* AlO₄V [No. 63]: r²SCAN m*_DOS (electrons) 9.3 mₑ, Nc at 300 K 7.1e+20 cm⁻³, ΔE to next CB 0.00 eV, hole eff. mass 2.1 mₑ, density of states effective mass of holes 2.2 mₑ, valence band effective density of states Nv at 300 K 7.9e+19 cm⁻³
* K₆O₆Pu [No. 148]: r²SCAN m*_DOS (electrons) 21 mₑ, Nc at 300 K 2.4e+21 cm⁻³, separation between the lowest conduction band and the next one of the same spin 0.00 eV, spin splitting between the conduction band edges 0.64 eV, density of states effective mass of holes 14 mₑ, valence band effective density of states Nv at 300 K 1.3e+21 cm⁻³
* B₃Ba₅CNO₉ [No. 20]: r²SCAN m*_DOS (electrons) 14 mₑ, Nc at 300 K 1.4e+21 cm⁻³, ΔE to next CB 0.00 eV, hole eff. mass 3.5 mₑ, density of states effective mass of holes 3.5 mₑ, valence band effective density of states Nv at 300 K 1.7e+20 cm⁻³
* Ba₃Ce₂Cl₂O₅ [No. 139]: r2SCAN+U m*_DOS (electrons) 1.2 mₑ, Nc at 300 K 3.2e+19 cm⁻³, separation between the lowest conduction band and the next one of the same spin 0.25 eV, density of states effective mass of holes 36 mₑ, valence band effective density of states Nv at 300 K 5.5e+21 cm⁻³, separation of the two highest valence bands in the VBM spin channel 0.00 eV
* Br₃Cs₂Tl [No. 12]: r2SCAN+rVV10 m*_DOS (electrons) 0.65 mₑ, Nc at 300 K 1.3e+19 cm⁻³, ΔE to next CB 0.78 eV, hole eff. mass 5.6 mₑ, density of states effective mass of holes 8.4 mₑ, valence band effective density of states Nv at 300 K 6.1e+20 cm⁻³
* pyrargyrite (Ag₃S₃Sb) [No. 161]: r²SCAN m*_DOS (electrons) 0.94 mₑ, Nc at 300 K 2.3e+19 cm⁻³, ΔE to next CB 0.45 eV, hole eff. mass 0.53 mₑ, density of states effective mass of holes 0.55 mₑ, valence band effective density of states Nv at 300 K 1e+19 cm⁻³
* Zr3GeO8 [I-42m]: r²SCAN m*_DOS (electrons) 2.8 mₑ, Nc at 300 K 1.2e+20 cm⁻³, ΔE to next CB 0.00 eV, hole eff. mass 2.6 mₑ, density of states effective mass of holes 4.1 mₑ, valence band effective density of states Nv at 300 K 2.1e+20 cm⁻³
* Bi₂CoO₅ [No. 15]: r2SCAN+U m*_DOS (electrons) 1.1 mₑ, Nc at 300 K 3e+19 cm⁻³, separation between the lowest conduction band and the next one of the same spin 0.21 eV, hole eff. mass 1.7 mₑ, density of states effective mass of holes 4.1 mₑ, valence band effective density of states Nv at 300 K 2.1e+20 cm⁻³
* CuO₃P [No. 148]: r²SCAN m*_DOS (electrons) 0.95 mₑ, Nc at 300 K 2.3e+19 cm⁻³, ΔE to next CB 0.67 eV, hole eff. mass 29 mₑ, density of states effective mass of holes 25 mₑ, valence band effective density of states Nv at 300 K 3.2e+21 cm⁻³
* Ac₂HoO₆Y [No. 14]: r²SCAN m*_DOS (electrons) 0.36 mₑ, Nc at 300 K 5.5e+18 cm⁻³, ΔE to next CB 0.23 eV, hole eff. mass 3.5 mₑ, density of states effective mass of holes 6.9 mₑ, valence band effective density of states Nv at 300 K 4.6e+20 cm⁻³
* C₁₆H₁₃Br₄N [No. 2]: r2SCAN+rVV10 m*_DOS (electrons) 6.2 mₑ, Nc at 300 K 3.8e+20 cm⁻³, ΔE to next CB 0.22 eV, hole eff. mass 8.4 mₑ, density of states effective mass of holes 8.3 mₑ, valence band effective density of states Nv at 300 K 6e+20 cm⁻³
* C₇H₈BNO₂ [No. 19]: r2SCAN+rVV10 m*_DOS (electrons) 9.2 mₑ, Nc at 300 K 7e+20 cm⁻³, ΔE to next CB 0.00 eV, density of states effective mass of holes 23 mₑ, valence band effective density of states Nv at 300 K 2.8e+21 cm⁻³, energy separation between the two highest valence bands 0.00 eV
* CdNaPS₄ [No. 82]: r2SCAN+rVV10 m*_DOS (electrons) 0.94 mₑ, Nc at 300 K 2.3e+19 cm⁻³, ΔE to next CB 0.79 eV, hole eff. mass 2.5 mₑ, density of states effective mass of holes 4.7 mₑ, valence band effective density of states Nv at 300 K 2.6e+20 cm⁻³
* Ag₂BaSe₂ [No. 141]: r2SCAN+rVV10 m*_DOS (electrons) 0.76 mₑ, Nc at 300 K 1.7e+19 cm⁻³, ΔE to next CB 0.00 eV, hole eff. mass 0.70 mₑ, density of states effective mass of holes 1.8 mₑ, valence band effective density of states Nv at 300 K 5.9e+19 cm⁻³
* AgCl₃KLi [No. 11]: r2SCAN+rVV10 m*_DOS (electrons) 0.57 mₑ, Nc at 300 K 1.1e+19 cm⁻³, ΔE to next CB 1.78 eV, hole eff. mass 5.6 mₑ, density of states effective mass of holes 10 mₑ, valence band effective density of states Nv at 300 K 8.1e+20 cm⁻³
* CuMg₂O₈Ta₂ [No. 15]: r²SCAN m*_DOS (electrons) 2.5 mₑ, Nc at 300 K 9.8e+19 cm⁻³, separation between the lowest conduction band and the next one of the same spin 0.09 eV, spin splitting between the conduction band edges 2.71 eV, hole eff. mass 14 mₑ, density of states effective mass of holes 7.2 mₑ
* KLiMnS₂ [No. 119]: r²SCAN m*_DOS (electrons) 3.7 mₑ, Nc at 300 K 1.8e+20 cm⁻³, separation between the lowest conduction band and the next one of the same spin 0.09 eV, hole eff. mass 1.2 mₑ, density of states effective mass of holes 1.2 mₑ, valence band effective density of states Nv at 300 K 3.1e+19 cm⁻³
* F₈Ra₂U [No. 12]: r2SCAN+U m*_DOS (electrons) 13 mₑ, Nc at 300 K 1.2e+21 cm⁻³, separation between the lowest conduction band and the next one of the same spin 0.08 eV, spin splitting between the conduction band edges 0.92 eV, hole eff. mass 23 mₑ, density of states effective mass of holes 12 mₑ
* CaCsS₄V [No. 11]: r2SCAN+rVV10 m*_DOS (electrons) 2.6 mₑ, Nc at 300 K 1e+20 cm⁻³, ΔE to next CB 0.25 eV, hole eff. mass 1.3 mₑ, density of states effective mass of holes 3.1 mₑ, valence band effective density of states Nv at 300 K 1.4e+20 cm⁻³
* As₄Fe₃Mg₃O₁₆ [No. 14]: r2SCAN+U m*_DOS (electrons) 0.44 mₑ, Nc at 300 K 7.4e+18 cm⁻³, separation between the lowest conduction band and the next one of the same spin 0.30 eV, density of states effective mass of holes 25 mₑ, valence band effective density of states Nv at 300 K 3.2e+21 cm⁻³, separation of the two highest valence bands in the VBM spin channel 0.00 eV
* AsLi₂S₄Tl [No. 121]: r²SCAN m*_DOS (electrons) 1.0 mₑ, Nc at 300 K 2.6e+19 cm⁻³, ΔE to next CB 1.50 eV, hole eff. mass 0.71 mₑ, density of states effective mass of holes 3.9 mₑ, valence band effective density of states Nv at 300 K 2e+20 cm⁻³
* scheelite-type O₄RbRu: r²SCAN m*_DOS (electrons) 8.3 mₑ, Nc at 300 K 6e+20 cm⁻³, separation between the lowest conduction band and the next one of the same spin 0.30 eV, hole eff. mass 25 mₑ, density of states effective mass of holes 29 mₑ, valence band effective density of states Nv at 300 K 3.9e+21 cm⁻³
* Mg₂O₈Te₃ [No. 15]: r²SCAN m*_DOS (electrons) 2.5 mₑ, Nc at 300 K 9.9e+19 cm⁻³, ΔE to next CB 0.00 eV, hole eff. mass 1.7 mₑ, density of states effective mass of holes 3.7 mₑ, valence band effective density of states Nv at 300 K 1.8e+20 cm⁻³
* Br₈PaSn₂ [No. 12]: r2SCAN+rVV10 m*_DOS (electrons) 7.9 mₑ, Nc at 300 K 5.6e+20 cm⁻³, separation between the lowest conduction band and the next one of the same spin 0.01 eV, spin splitting between the conduction band edges 0.16 eV, density of states effective mass of holes 19 mₑ, valence band effective density of states Nv at 300 K 2.2e+21 cm⁻³